Compound	Space group	System	Functional	Calculated band gap E_g [eV]
lanthanum oxytelluride	I4/mmm, no. 139	structure from r2SCAN relaxation	evGW0	3.54